Q: What does r²SCAN give for the molybdenum nickel gallium sulfide Mo4NiGaS8 (F-43m, #216)?
A: The bulk modulus is 132 GPa.

Task: estimate the PET-MAD-S 1.6 (machine-learned potential) result for Sr2Pb2Mg2P2BiSb (Cm, #8).
Answer: bulk modulus 33 GPa

In the lab, TaN (phase not stated) shows a bulk modulus of 288 GPa.
Q: What does HSE give for rock-salt tantalum nitride?
A: The bulk modulus is 367 GPa.

Task: estimate the GGA-PBEsol result for chromium phosphate (Cmcm, #63) (under 15 GPa).
Answer: bulk modulus 191 GPa

Task: estimate the MACE-MPA-0 (machine-learned potential) result for PbTiP2O8 (C2/m, #12).
Answer: bulk modulus 65 GPa

Task: estimate the GGA-PBEsol result for K2BiRuO6 (Fm-3m) (remark: doubtful: two programs disagree under PBEsol).
Answer: bulk modulus 107 GPa

Q: What does EAM (force field) give for Co2PtCu2 (R-3m)?
A: The bulk modulus is 152 GPa.

Q: What does PET-MAD-S 1.6 (machine-learned potential) give for the calcium mercury germanide CaHgGe (P6_3mc, #186)?
A: The bulk modulus is 54 GPa.

Task: estimate the PET-OMAD-S (machine-learned potential) result for Cd5S2SeTe2 (Cm, #8).
Answer: bulk modulus 49 GPa

Q: What does PET-MAD-S 1.6 (machine-learned potential) give for V2AuAl intermetallic (I4/mmm, #139) (with the lattice vectors of Ta2AuAl)?
A: The bulk modulus is 98 GPa.

Task: estimate the r²SCAN result for the strontium silver telluride SrAg2Te2 (I4/mmm, #139).
Answer: bulk modulus 45 GPa

Q: What does PET-OMat-S (machine-learned potential) give for the copper titanium telluride CuTi2Te4 (C2/m, #12)?
A: The bulk modulus is 48 GPa.